DFT results

r2SCAN run on Be2Al2O5 [Pna21] finished: bulk modulus = 127 GPa
PBEsol run on L10 TaIr finished: bulk modulus = 300 GPa
r²SCAN+rVV10 run on monoclinic thallium mercury zinc sulfide Tl2Hg2ZnS4 [C2/c, no. 15] finished: bulk modulus = 37 GPa
r2SCAN run on monoclinic aluminum sulfide (Al2S3) [Cc, no. 9] finished: bulk modulus = 36 GPa
r²SCAN+U run on monoclinic copper aluminum oxide Cu2AlO4 [P2/m, no. 10] finished: bulk modulus = 66 GPa
r²SCAN+U run on monoclinic NiCo2(PO4)2 [C2/m, no. 12] finished: bulk modulus = 170 GPa
r2SCAN run on orthorhombic yttrium zirconium nitride YZr4N6 [Cmcm, no. 63] finished: bulk modulus = 217 GPa
PBEsol run on tetragonal Cd2AsI [I-42d, no. 122] finished: bulk modulus = 33 GPa